Simulation summary

compound; case; method; remark; lowest unoccupied level of the slab (after the step, with any gaseous product gone, relative to vacuum) [eV]
OH-functionalized amorphous SiO2 (4.1 groups/nm²); "reaction (O)2Zr(C5H5)(NMe2)* + H2O → (O)2Zr(C5H5)(OH)* + HNMe2 (co-reactant's ligand exchange; following O-H* + ZrCp(NMe2)3 → O-Zr(C5H5)(NMe2)2* + HNMe2 and then O-H* + O-Zr(C5H5)(NMe2)2* → (O)2Zr(C5H5)(NMe2)* + HNMe2; the grafted Zr is bonded to two O of the surface), lateral cell size 1.45 nm²"; HSE06-D3(BJ)//r²SCAN+rVV10; "one patch of a glass that a learned potential made; the reference surface relaxed to a lower form"; -1.15